At the optB88-vdW//rev-vdW-DF2 level, the reaction CH4* → CH3* + H* on Al/Cu-terminated θ-CuAl2(101) (remark: not checked against measurements) shows a reaction energy with each species adsorbed separately of 0.15 eV. At the DFT-PBEsol level, Pca2₁ ZrO2 with 6.25% La on cation sites, compensated by vacancies on 1.56% of O sites (clamped to the polar phase's (111) plane at 0% biaxial strain, in its own lowest orientation, one quasi-random Zr30La2O63 cell) (remark: not checked against measurements) shows a ΔE relative to the polar Pca2_1 film of 0.0 meV per formula unit. At the RPBE//rev-vdW-DF2 level, the reaction 2/7 Mo5Si3(s) + Si2H6(g) → 10/7 MoSi2(s) + 3 H2(g) (remark: not checked against measurements) shows a reaction energy (electronic) of -1.24 eV, a reaction Gibbs energy at 200 °C with all gaseous species at partial pressures of 1 bar of -2.17 eV, a reaction Gibbs energy at 300 °C with all gaseous species at partial pressures of 1 bar of -2.34 eV and a reaction Gibbs energy at 400 °C with all gaseous species at partial pressures of 1 bar of -2.51 eV. At the rev-vdW-DF2 level, an ordered monolayer of the thiol C11H25NS (R-SH → RS* + ½ H2, R = 11-aminoundecyl) on bare Pt(111) substrate (4.28 molecules per nm², 2 per cell) (remark: this kind of calculation missed its lab check) shows a monolayer thickness (top atom of the uncoated surface to top atom of the molecules, excluding H) of 13.3 angstrom. At the RPBE on rescaled r²SCAN geometries level, B trapped at a vacancy of C in Ta2C (P-3m1) (B next to 6 Ta) (remark: not checked against measurements) shows an interstitial B–vacancy binding energy without zero-point correction (positive = attractive) of 2.77 eV and an E_b(B–vacancy) for interstitial B (positive = bound, incl. r²SCAN ZPE) of 2.77 eV. According to rev-vdW-DF2, SiHI2 adsorbed on a silicon-terminated Mo3Si(110) slab precovered with 14.8 fluorine atoms per nm² (1.35 nm² cell) (remark: the surface itself rearranges; the layer rearranges into a higher form than its reference, and a lower one may exist; the layer has a lower arrangement that the search missed; may include a further rebuilding of the surface) has a q_Bader(ads) of 0.21 e, a work function shift upon adsorption of -0.29 eV and a highest adsorbate normal-mode frequency (harmonic approximation) of 2166 cm^-1. According to RPBE + defect scattering theory, P on Si's site near Si on Rh's site in rhodium monosilicide (RhSi) (#62) (remark: not checked against measurements; only the initial slope, as a whole at.% may add far less) has an orientationally averaged specific residual resistivity (dilute limit) of 233 μΩ cm per at.%. At the rev-vdW-DF2 level, an ordered monolayer of the phosphonic acid C18H39O3P (R-PO(OH)2 → RPO3H* + H*, R = octadecyl, H* on a surface anion) on adsorbate-free RuO2(110) (2.55 molecules per nm², 1 per cell) (remark: r2SCAN+rVV10's magnetism here may be an artefact; without spin, though the layer may be magnetic) shows a tail gauche bond count of 0 per cell, an average number of molecule–surface bonds of 2 per molecule and an average adsorbate–substrate bond length d(O–Ru) of 2.08 angstrom.